{"formula": "HgInGaTe4", "sg": "I-4", "xc": "GGA-PBEsol", "remark": "without LO-TO splitting", "highest optical phonon frequency at Γ [1/cm]": 211}
{"formula": "Co2Zn2Ge", "sg": "P-3m1", "xc": "MACE-MPA-0 (machine-learned potential)", "remark": "without LO-TO splitting", "highest optical phonon frequency at Γ [1/cm]": 260}
{"formula": "TaWMoRu", "sg": "F-43m", "xc": "PET-OMAD-S (machine-learned potential)", "remark": "without LO-TO splitting", "highest optical phonon frequency at Γ [1/cm]": 234}
{"formula": "Fe2Co3Sn", "sg": "P-3m1", "xc": "SevenNet-l3i5 (machine-learned potential)", "remark": "without LO-TO splitting", "highest optical phonon frequency at Γ [1/cm]": 257}
{"formula": "AgSnSb2", "sg": "Cmmm", "xc": "PET-MAD-S 1.6 (machine-learned potential)", "remark": "without LO-TO splitting", "highest optical phonon frequency at Γ [1/cm]": 140}
{"formula": "Rb4I3BrF4", "sg": "Amm2", "case": "+0.5% uniaxial strain along [001]", "xc": "r²SCAN", "remark": "without LO-TO splitting", "highest optical phonon frequency at Γ [1/cm]": 262}
{"formula": "Mo2RuAg", "sg": "P4mm", "xc": "PET-OMAD-S (machine-learned potential)", "remark": "without LO-TO splitting", "highest optical phonon frequency at Γ [1/cm]": 202}
{"formula": "Co2HfSi2", "sg": "I4/mmm", "xc": "MACE-MPA-0 (machine-learned potential)", "remark": "without LO-TO splitting", "highest optical phonon frequency at Γ [1/cm]": 484}
{"formula": "SrAgLiGe2", "sg": "I-4m2", "case": "on the lattice of SrAgCuGe2", "xc": "r²SCAN", "remark": "without LO-TO splitting", "highest optical phonon frequency at Γ [1/cm]": 377}
{"formula": "WPt2Cu", "sg": "P4/mmm", "case": "+1.5% biaxial strain in the (100) plane, other dimensions held", "xc": "HSE", "remark": "without LO-TO splitting", "highest optical phonon frequency at Γ [1/cm]": 193}
{"formula": "Mg3HgTe4", "sg": "P-43m", "case": "at 8 GPa", "xc": "rev-vdW-DF2", "remark": "without LO-TO splitting", "highest optical phonon frequency at Γ [1/cm]": 323}
{"formula": "SnSi7", "sg": "Cm", "xc": "GFN1-xTB (tight binding)", "remark": "without LO-TO splitting", "highest optical phonon frequency at Γ [1/cm]": 470}